Computed values

tetragonal palladium oxide
functional: HSE06+SOC
undoped Seebeck coefficient with scattering by density of states (600 K): 237 μV/K
undoped Seebeck coefficient with scattering by density of states (900 K): 51 μV/K

KHC3O2 (P21/c)
functional: r²SCAN+SOC
remark: The holes are so heavy that they may hop rather than move in bands, which the calculation assumes
undoped Seebeck coefficient with scattering by density of states (900 K): -435 μV/K

SSe3W2 (P-6m2)
functional: HSE06+SOC
undoped Seebeck coefficient with scattering by density of states (600 K): -502 μV/K
undoped Seebeck coefficient with scattering by density of states (900 K): -372 μV/K

MgSb4Te7 (P-3m1)
functional: r²SCAN+SOC
remark: The undoped crystal's own electrons and holes change the coefficient by 10 μV/K or more up to 10¹⁸ per cm³ at 300 K, up to 10¹⁹ at 600 K and up to 10²⁰ at 900 K, and the second set's often at heavier doping and lower temperature too. Those values, of which some even have their sign reversed, hang on the gap, and on giving electrons and holes the same relaxation time. r2SCAN can close a real gap. HSE06 gives these bands a gap of 0.12 eV
undoped Seebeck coefficient with scattering by density of states (300 K): 16 μV/K
undoped Seebeck coefficient with scattering by density of states (900 K): -19 μV/K

Ag3Ga2InSe6 (I-4)
functional: HSE06+SOC
undoped Seebeck coefficient with scattering by density of states (600 K): -1015 μV/K

Ba4BiAsO (I4mm)
functional: HSE06+SOC
undoped Seebeck coefficient with scattering by density of states (300 K): -164 μV/K

Ag2Ge3Li3 (Pn-3m)
functional: HSE06+SOC
undoped Seebeck coefficient with scattering by density of states (300 K): 5 μV/K
undoped Seebeck coefficient with scattering by density of states (600 K): 8 μV/K

antiperovskite copper palladium nitride
functional: HSE06+SOC
undoped Seebeck coefficient with scattering by density of states (300 K): 5 μV/K
undoped Seebeck coefficient with scattering by density of states (600 K): -11 μV/K
undoped Seebeck coefficient with scattering by density of states (900 K): -21 μV/K

Ga2Mg2Se5 (P-3m1)
functional: HSE06+SOC
undoped Seebeck coefficient with scattering by density of states (600 K): -1044 μV/K

BaCuSe2TeY (Cmcm)
functional: HSE06+SOC
undoped Seebeck coefficient with scattering by density of states (600 K): 27 μV/K

Ba5BiSbO2 (P4/mmm)
functional: r²SCAN+SOC
remark: The undoped crystal's own electrons and holes change the coefficient by 10 μV/K or more up to 10¹⁸ per cm³ at 600 K and up to 10¹⁹ at 900 K, and the second set's often at heavier doping and lower temperature too. Those values, of which some even have their sign reversed, hang on the gap, and on giving electrons and holes the same relaxation time. r2SCAN usually makes a gap too narrow. HSE06 gives these bands a gap of 0.52 eV
undoped Seebeck coefficient with scattering by density of states (300 K): 18 μV/K

SrAu2SnSe4 (I222)
functional: HSE06+SOC
undoped Seebeck coefficient with scattering by density of states (600 K): -251 μV/K

Bi3Te2S (P-3m1)
functional: HSE06+SOC
undoped Seebeck coefficient with scattering by density of states (900 K): 29 μV/K

Bi4Mg5Sr (P-3m1)
functional: HSE06+SOC
undoped Seebeck coefficient with scattering by density of states (600 K): -2 μV/K

B2NiTa (Pnma)
functional: HSE06+SOC
undoped Seebeck coefficient with scattering by density of states (300 K): -6 μV/K

AgSe2Y (P212121)
functional: HSE06+SOC
undoped Seebeck coefficient with scattering by density of states (900 K): 818 μV/K